Within LAK on r2SCAN geometries, InP (F-43m) at a substitutional Cd doping level of 6.1×10²⁰ cm⁻³ (In-site dopant fraction x = 3.12%) (periodic array of neutral dopants, at the undoped r2SCAN+rVV10 lattice, no spin-orbit coupling) (remark: the same calculation in HSE06 missed its lab check) is found to have an increase in the optical gap ΔEg,opt (undoped host, rigid bands, equal hole density) of 0.315 eV, a rigid-band m*_opt of the dopant-free host at matched hole concentration of 0.551 m₀ and an unscreened plasma energy Ep for an equal density of holes in the frozen band structure of the undoped crystal of 1.24 eV.
InP (F-43m) at a substitutional Si doping level of 6.1×10²⁰ cm⁻³ (P-site dopant fraction x = 3.12%) (periodic array of neutral dopants, at the undoped r2SCAN+rVV10 lattice, no spin-orbit coupling) was studied in TASK on r2SCAN geometries (remark: the same calculation in HSE06 missed its lab check), where its increase in the optical gap ΔEg,opt (undoped host, rigid bands, equal hole density) equals 0.329 eV, its rigid-band m*_opt of the dopant-free host at matched hole concentration equals 0.497 m₀ and its unscreened plasma energy Ep for an equal density of holes in the frozen band structure of the undoped crystal equals 1.30 eV.
Y-substituted ZnO (P63mc, Zn-site dopant fraction 2.78%, dopant concentration 1.2×10²¹ cm⁻³) (periodic array of neutral dopants, at the undoped r2SCAN lattice, no spin-orbit coupling) was studied in HSE06 on r2SCAN geometries (remark: this method missed its lab check), where its Burstein–Moss shift of the undoped host at the same electron concentration in the rigid-band approximation equals 1.320 eV, its optical effective mass m*_opt from rigidly filling the undoped host's conduction band with as many electrons equals 0.447 m₀ and its unscreened plasma energy Ep for an equal density of conduction electrons in the frozen band structure of the undoped crystal equals 1.90 eV.
GaAs (F-43m) at a substitutional Cd doping level of 8.1×10²⁰ cm⁻³ (Ga-site dopant fraction x = 3.7%) (periodic array of neutral dopants, at the undoped r2SCAN lattice, no spin-orbit coupling) was studied in TASK on r2SCAN geometries (remark: the same calculation in HSE06 missed its lab check), where its energy upshift ΔE of the fundamental absorption edge equals 0.340 eV, its optical effective mass of the valence-band holes equals 0.422 m₀ and its bare plasma frequency ωp equals 1.63 eV.
Within r²SCAN, InAs (F-43m) at a substitutional Te doping level of 5.6×10²⁰ cm⁻³ (As-site dopant fraction x = 3.12%) (periodic array of neutral dopants, at the undoped r2SCAN+rVV10 lattice, no spin-orbit coupling) (remark: the same calculation in HSE06 missed its lab check) is found to have a Burstein–Moss shift of the undoped host at the same electron concentration in the rigid-band approximation of 1.426 eV, an optical effective mass m*_opt from rigidly filling the undoped host's conduction band with as many electrons of 0.237 m₀ and an unscreened plasma energy Ep for an equal density of conduction electrons in the frozen band structure of the undoped crystal of 1.80 eV.
Within r²SCAN, InGaZnO4 (R3m) with Hf on 25% of the In sites (3.1×10²¹ cm⁻³) (crystal with Ga and Zn in separate layers, periodic array of neutral dopants, at the undoped r2SCAN lattice, no spin-orbit coupling) (remark: the same calculation in HSE06 missed its lab check) is found to have a Burstein–Moss shift of the undoped host at the same electron concentration in the rigid-band approximation of 1.984 eV, an optical effective mass m*_opt from rigidly filling the undoped host's conduction band with as many electrons of 0.659 m₀ and an unscreened plasma energy Ep for an equal density of conduction electrons in the frozen band structure of the undoped crystal of 2.53 eV.
Within TASK on r2SCAN geometries, β-phase Ga2O3 (C2/m) at a doping level of 3.2×10²¹ cm⁻³ (Br substituting for 5.56% of the O atoms) (periodic array of neutral dopants, site beside 3 Ga (1 of them tetrahedral), at the undoped r2SCAN lattice, no spin-orbit coupling) (remark: the same calculation in HSE06 missed its lab check; forms that distort the whole host were lower) is found to have a Burstein–Moss shift of the undoped host at the same electron concentration in the rigid-band approximation of 1.821 eV, an optical effective mass m*_opt from rigidly filling the undoped host's conduction band with as many electrons of 0.597 m₀ and an unscreened plasma energy Ep for an equal density of conduction electrons in the frozen band structure of the undoped crystal of 2.71 eV.
Within r²SCAN, InGaZnO4 (R3m) with Ge on 6.25% of the Ga sites (7.7×10²⁰ cm⁻³) (crystal with Ga and Zn in separate layers, periodic array of neutral dopants, at the undoped r2SCAN lattice, no spin-orbit coupling) (remark: the same calculation in HSE06 missed its lab check) is found to have a Burstein–Moss shift of the undoped host at the same electron concentration in the rigid-band approximation of 1.005 eV, an optical effective mass m*_opt from rigidly filling the undoped host's conduction band with as many electrons of 0.391 m₀ and an unscreened plasma energy Ep for an equal density of conduction electrons in the frozen band structure of the undoped crystal of 1.64 eV.
Ia-3 In2O3 with 9.5×10²⁰ Ta atoms/cm³ occupying 3.12% of the In positions (periodic array of neutral dopants, site beside 6 O, at the undoped r2SCAN lattice, site symmetry 2, no spin-orbit coupling) was studied in LAK on r2SCAN geometries (remark: the same calculation in HSE06 missed its lab check; another form is close in energy, and other methods may prefer it), where its Burstein–Moss shift of the undoped host at the same electron concentration in the rigid-band approximation equals 1.680 eV, its optical effective mass m*_opt from rigidly filling the undoped host's conduction band with as many electrons equals 0.463 m₀ and its unscreened plasma energy Ep for an equal density of conduction electrons in the frozen band structure of the undoped crystal equals 2.39 eV.
InP (F-43m) at a substitutional S doping level of 6.1×10²⁰ cm⁻³ (P-site dopant fraction x = 3.12%) (periodic array of neutral dopants, at the undoped r2SCAN+rVV10 lattice, no spin-orbit coupling) was studied in r²SCAN (remark: the same calculation in HSE06 missed its lab check; the sampled k-points may miss some valleys), where its absorption-edge upshift ΔE (undoped host + jellium, same electron concentration n) equals 0.985 eV, its optical effective mass of the undoped host with the same number of electrons added in a jellium background equals 0.270 m₀ and its bare plasma energy of the jellium-doped host at the same electron density equals 1.77 eV.
Within LAK on r2SCAN geometries, InAs (F-43m) at a substitutional Ge doping level of 5.6×10²⁰ cm⁻³ (As-site dopant fraction x = 3.12%) (periodic array of neutral dopants, at the undoped r2SCAN+rVV10 lattice, no spin-orbit coupling) (remark: the same calculation in HSE06 missed its lab check) is found to have an increase in the optical gap ΔEg,opt (undoped host, rigid bands, equal hole density) of 0.353 eV, a rigid-band m*_opt of the dopant-free host at matched hole concentration of 0.490 m₀ and an unscreened plasma energy Ep for an equal density of holes in the frozen band structure of the undoped crystal of 1.25 eV.
Within LAK on r2SCAN geometries, GaAs (F-43m) with Te on 3.7% of the As sites (8.1×10²⁰ cm⁻³) (periodic array of neutral dopants, at the undoped r2SCAN lattice, no spin-orbit coupling) (remark: the same calculation in HSE06 missed its lab check; the sampled k-points may miss some valleys) is found to have an absorption-edge upshift ΔE (undoped host + jellium, same electron concentration n) of 0.651 eV, an optical effective mass of the undoped host with the same number of electrons added in a jellium background of 0.217 m₀ and a bare plasma energy of the jellium-doped host at the same electron density of 2.27 eV.
Within LAK on r2SCAN geometries, InAs (F-43m) with Se on 1.56% of the As sites (2.8×10²⁰ cm⁻³) (periodic array of neutral dopants, at the undoped r2SCAN+rVV10 lattice, no spin-orbit coupling) (remark: the same calculation in HSE06 missed its lab check) is found to have a Burstein–Moss shift of the undoped host at the same electron concentration in the rigid-band approximation of 1.153 eV, an optical effective mass m*_opt from rigidly filling the undoped host's conduction band with as many electrons of 0.242 m₀ and an unscreened plasma energy Ep for an equal density of conduction electrons in the frozen band structure of the undoped crystal of 1.26 eV.
Within r²SCAN, InP (F-43m) with Cd on 6.25% of the In sites (1.2×10²¹ cm⁻³) (periodic array of neutral dopants, at the undoped r2SCAN+rVV10 lattice, no spin-orbit coupling) (remark: the same calculation in HSE06 missed its lab check) is found to have an energy upshift ΔE of the fundamental absorption edge of 0.484 eV, an optical effective mass of the valence-band holes of 0.547 m₀ and a bare plasma frequency ωp of 1.76 eV.
GaAs (F-43m) with Sn on 3.7% of the Ga sites (8.1×10²⁰ cm⁻³) (periodic array of neutral dopants, at the undoped r2SCAN lattice, no spin-orbit coupling) was studied in HSE06 on r2SCAN geometries (remark: this method missed its lab check), where its Burstein–Moss shift of the undoped host at the same electron concentration in the rigid-band approximation equals 0.811 eV, its optical effective mass m*_opt from rigidly filling the undoped host's conduction band with as many electrons equals 0.204 m₀ and its unscreened plasma energy Ep for an equal density of conduction electrons in the frozen band structure of the undoped crystal equals 2.34 eV.
GaAs (F-43m) at a substitutional Si doping level of 6.9×10²⁰ cm⁻³ (Ga-site dopant fraction x = 3.12%) (periodic array of neutral dopants, at the undoped r2SCAN lattice, no spin-orbit coupling) was studied in TASK on r2SCAN geometries (remark: the same calculation in HSE06 missed its lab check; the sampled k-points may miss some valleys), where its absorption-edge upshift ΔE (undoped host + jellium, same electron concentration n) equals 0.710 eV, its optical effective mass of the undoped host with the same number of electrons added in a jellium background equals 0.208 m₀ and its bare plasma energy of the jellium-doped host at the same electron density equals 2.13 eV.